Computed values

| crystal | symmetry | case | functional | remark | result |
|---|---|---|---|---|---|
| RhSn₂ intermetallic | #225 | - | PET-OMAD-S (machine-learned potential) | - | bulk elastic modulus 101 GPa |
| MgPt₂Ga intermetallic | #139 | - | r²SCAN | - | lattice parameter a 4.056 Å; c-axis lattice parameter 7.261 Å; volumetric mass density 13.46 g/cm^3; mean NN distance 2.722 Å |
| magnesium indium selenide MgIn₂Se₄ | #166 | - | PET-OMAD-S+D3(BJ) (machine-learned potential) | - | formation energy per atom -0.68 eV per atom |
| ZrCuZn₂ intermetallic | #216 | - | PET-OMAD-S (machine-learned potential) | - | polycrystalline P-wave velocity 4.551 km s⁻¹; speed of sound (shear waves, polycrystal) 2.135 km s⁻¹; Debye temperature from elastic constants 290.6 K |
| SrPt2Zn3 | P6/mmm | +3.38% shear strain between [11-20] and [1-100] | PET-MAD-S 1.6 (machine-learned potential) | without LO-TO splitting | highest-frequency Γ mode without LO–TO splitting 228 cm-1 |
| CdZn₂SeTe₂ | #3 | - | r²SCAN | - | calculated electronic band gap 0.67 eV |
| LaH₂I | #164 | [11-20], [0001] shear strain component = +1.8% | LDA | - | lowest zone-centre optic mode frequency (negative when imaginary) 33.33 cm-1 |
| HgZn₃Se₃Te | #156 | - | r²SCAN | - | lowest zone-centre optic mode frequency (negative when imaginary) 24.99 cm-1; average κL at 300 K 2.492 W/m·K; lattice thermal conductivity perpendicular to the c axis at 300 K 3.112 W/m·K; isotopically pure lattice thermal conductivity κ_pure at 300 K, averaged over x, y and z 2.554 W/m·K |
| Rh₂In₃ intermetallic | #164 | 16 GPa | LDA | - | density of states within about 0.2 eV of the Fermi energy 0.588 states/eV per atom |
| Pt₅InAl₄ intermetallic | #123 | - | LDA | doubtful: it includes the strain energy of another functional's geometry | formation energy per atom -0.84 eV per atom |
| indium zirconium bromide In₂ZrBr₆ | #164 | - | rVV10 | - | mean atomic volume 32.2 Å³/atom |
| Ti₄RhIn intermetallic | #123 | - | r²SCAN | without LO-TO splitting | highest-frequency Γ mode without LO–TO splitting 316 cm-1 |
| Cs₃KAu₂AsP | #6 | - | r²SCAN+D4 | doubtful | average high-frequency dielectric constant 6.273; orientationally averaged refractive index in the long-wavelength limit 2.505 |
| Pd₂CuAgSn₈ intermetallic | #139 | - | MACE-MPA-0 (machine-learned potential) | - | formation energy per atom -0.18 eV per atom |
| K2MgGeSe2S2 | C2 | - | rev-vdW-DF2 | - | formation energy per atom -1.08 eV per atom |
| ZnFeSb | P4/nmm | - | r²SCAN | doubtful: two programs disagree under PBEsol | density of states within about 0.2 eV of the Fermi energy 0.598 states/eV per atom |